Simulation summary

formula	system	functional	remark	mean length of the stretching bonds [Å]	Cartesian force constant between the bond's two atoms (along the bond) [eV/Å²]
hydroxylated (101) face of α-cristobalite SiO2 with 4.9 OH nm⁻² present as single silanols	band of the Si-O stretch of O bonded to La and Si (the lower in wavenumber of 2 such; one mode per cell) at the reacting site before the step La-O-H* + HfCl4 → La-O-HfCl3* + HCl (earlier: LaCp3 binds at O-H and loses Cp as CpH, then H2O replaces the grafted group's Cp with OH, releasing CpH (twice)), 1.6 nm² supercell	r2SCAN+rVV10	other bonds also changed, which the equation doesn't show	1.578	33.5